crystal & symmetry & system & functional & remark & result \\
\hline
NaCrTiS4 & Cm & at 2.5 GPa & optB86b-vdW & - & net magnetic moment μ 0.43 Bohr magnetons per atom \\
RbVBr6 & #12 & at the lattice parameters of CsVBr6 & r²SCAN & - & mean nearest-neighbor separation 2.602 angstrom; average Rb-site bond length (10 nearest neighbors) 3.774 angstrom \\
Sc2AuAg3 & #99 & - & GGA-PBEsol & - & bulk modulus K 112 GPa \\
LaRhGa3 & #107 & - & GGA-PBEsol & - & volume per atom 19.3 A^3/atom \\
alpha-W2C & #164 & - & MACE-MPA-0 (machine-learned potential) & - & volume per atom 12.6 A^3/atom \\
Mo4Pt & #166 & - & PET-MAD-S 1.6 (machine-learned potential) & without LO-TO splitting & top zone-centre optical mode 210 cm^-1 \\
Ca4Ga2Al & #166 & - & GGA-PBEsol & - & density of states within about 0.2 eV of the Fermi energy 0.553 states/eV per atom; G_Hill 21.63 GPa; VRH-averaged elastic modulus E 53.20 GPa; elastic tensor component C11 63.80 GPa; elastic tensor component C12 28.00 GPa; elastic tensor component C13 11.01 GPa \\
Cu3Ag & #187 & - & PET-MAD-S 1.6 (machine-learned potential) & - & elastic tensor component C44 35.06 GPa; Poisson's ratio (Hill) 0.339; polycrystalline P-wave velocity 4.399 km s⁻¹; v_t (polycrystal) 2.169 km s⁻¹; θ_D^el 307.2 K \\
NiPtTe10 & #12 & - & PET-OMat-S (machine-learned potential) & - & v_t (polycrystal) 1.521 km s⁻¹; θ_D^el 162.1 K \\
CoNi2Ga & #123 & - & GGA-PBEsol & - & density of states within about 0.2 eV of the Fermi energy 1.075 states/eV per atom; mean magnitude of the group velocity on the Fermi surface 2.078 10⁵ m/s; spin polarization ratio near the Fermi energy -68.85 %; G_Hill 77.37 GPa; VRH-averaged elastic modulus E 206.4 GPa; elastic tensor component C11 243.5 GPa \\
HgZn2SeTe2 & P3m1 & - & PET-MAD-S 1.6 (machine-learned potential) & - & lowest optical phonon frequency at Γ (imaginary shown as negative) 25.20 cm^-1; directionally averaged lattice thermal conductivity κ_L at 300 K 1.587 W/(m·K); phonon thermal conductivity perpendicular to the c-axis at 300 K 1.890 W/(m·K); κ_L along the c axis at 300 K 0.979 W/(m·K); average lattice thermal conductivity of the isotopically pure crystal at 300 K 1.608 W/(m·K) \\
KNaTa2O6 & #225 & - & LMBJ & doubtful & effective mass of electrons 0.54 m0 \\